DFT results

hexagonal GaTe in P63/mmc, S substituting for Te, 1 in 16 by BEEF-vdW (remark: doubtful: it includes the strain energy of another functional's geometry) → substitutional energy -0.4 eV
B2 VRu in Pm-3m, cubic, Cr atom occupying a vanadium lattice site (Cr_{V}), 1 of 16 replaced by r2SCAN+rVV10 (remark: doubtful: the cells may be in different spin or electronic states, so their differences needn't come from the stated change) → substitutional energy -0.4 eV
Ge in P43212, Zn substituting for Ge (site 1 of 2), 1 in 48 by HSE06 → substitutional energy 1.5 eV
ordered Hf0.75Ti0.25N in C2/m, monoclinic, O atom occupying a N lattice site (O_{N}) (site 1 of 5), 1 of 24 replaced by HSE06 (remark: doubtful: it includes the strain energy of another functional's geometry) → substitutional energy -1.1 eV
TiCoNiZn in I-4m2, Mn substituting for Co, 1 in 8 by r2SCAN → substitutional energy 1.0 eV
Cu2 Ge1 O4 in C2/c, monoclinic, Cr atom occupying a Ge lattice site (Cr_{Ge}), 1 of 4 replaced by r2SCAN (remark: doubtful) → substitutional energy -0.6 eV
Mo2 S8 Ta1 Ti1 in P-6m2, hexagonal, Fe atom occupying a Mo lattice site (Fe_{Mo}), 1 of 6 replaced by HSE06 (remark: doubtful: it includes the strain energy of another functional's geometry) → substitutional energy 3.6 eV
SrCa2Pt9 in C2/m, Hf substituting for Ca, 1 in 6 by r2SCAN → substitutional energy 0.8 eV